{"formula": "Pb6SnSSe6", "sg": "R3m, #160", "xc": "LDA", "remark": "doubtful: the gap is so narrow that the bands may be crossed or inverted", "calculated band gap [eV]": 0.02}
{"formula": "HfSnTeS3", "case": "sheet", "xc": "TASK", "calculated band gap [eV]": 0.00}
{"formula": "NaSrHfNbO6", "sg": "F-43m, #216", "xc": "HSE06", "calculated band gap [eV]": 4.00}
{"formula": "BiVCl6", "sg": "R-3", "xc": "LDA+U", "calculated band gap [eV]": 1.81}